Rb2GeBr3Cl2I (P1), ordering with Cm symmetry, 40% of pairs unlike | DFT (LDA) (remark: doubtful: it includes the strain energy of another functional's geometry) | energy difference ΔE with respect to the Cm arrangement having 60% dissimilar-atom pairs: 0.821 meV/atom